{"compound": "gas-phase reaction TiF4 + H2O → TiF3(OH) + HF", "method": "ωB97M-V//PBE0-D3(BJ)", "remark": "not checked against measurements; the saddle lies below the separated products; the barrier from the reactants' complex may be much higher", "one-step activation enthalpy at 298 K relative to the separated reactants [kJ/mol]": 33.7, "one-step Gibbs activation energy at 298 K and 1 bar with respect to the free reactants [kJ/mol]": 73, "one-step Gibbs activation energy at 500 K and 1 bar with respect to the free reactants [kJ/mol]": 100, "one-step Gibbs activation energy at 700 K and 1 bar with respect to the free reactants [kJ/mol]": 127}